Q: What does optB88-vdW//rev-vdW-DF2 give for CH₃CH₂NCH₂(ads) on Ni₂Al₃(10-11) with Al termination (remark: the same calculation in rev-vdW-DF2 missed its lab check on binding energies)?
A: The harmonic Gibbs free energy of adsorption at 10 Pa and 200 °C is -1.27 eV, the harmonic Gibbs free energy of adsorption at 10 Pa and 300 °C is -0.99 eV and the harmonic Gibbs free energy of adsorption at 10 Pa and 400 °C is -0.71 eV.